First-principles data

Bi<sub>2</sub>MgO<sub>6</sub> (space group C2/m) by GGA-PBEsol => lowest Γ-point phonon frequency excluding acoustic modes (imaginary reported as negative) -115.3 1/cm, reflectance (589 nm) 23.25 %, Im(ñ) at 589 nm 0.714, refractive index n (λ = 193 nm) 2.300, energy at which optical absorption first reaches 10 per micrometre 1.730 eV
Mn<sub>3</sub>V<sub>3</sub>Sb<sub>2</sub> (space group R32) by SevenNet-l3i5 (machine-learned potential) => lowest Γ-point phonon frequency excluding acoustic modes (imaginary reported as negative) 74.96 1/cm
SnIn<sub>2</sub>F<sub>4</sub> (space group I4/mmm) by DFT-LDA => lowest Γ-point phonon frequency excluding acoustic modes (imaginary reported as negative) 59.71 1/cm
AgK<sub>5</sub>O<sub>2</sub>Po (space group P4/mmm) by WC => lowest Γ-point phonon frequency excluding acoustic modes (imaginary reported as negative) 58.90 1/cm